DFT results

1. Mo(110), with half a layer of O in threefold hollows (2×1), recoil ejection of Mo from the surface, kick along the outward normal to the Mo atom, which has 10 Mo-Mo and 2 Mo-O bonds to the surface and lies 1.12 Å below the highest atom, 1.12 nm² cell at 0 K, one trajectory after a recoil of 11.75 eV: r²SCAN molecular dynamics Mo kinetic energy perpendicular to the surface at 104.78 fs 2.09 eV, Mo kinetic energy perpendicular to the surface at 131.78 fs 1.42 eV, Mo kinetic energy perpendicular to the surface at 164.77 fs 0.92 eV, Mo kinetic energy perpendicular to the surface at 203.77 fs 0.76 eV